Computed values

[r²SCAN] K2O6ReSc (space group #166): volume = 14.0 Å³/atom